DFT results

compound	space group	method	formation energy per atom [eV per atom]
MoWRh3Co3	P-4m2	SevenNet-0 (machine-learned potential)	-0.13
LiAl7	P-6m2	MACE-MPA-0 (machine-learned potential)	-0.01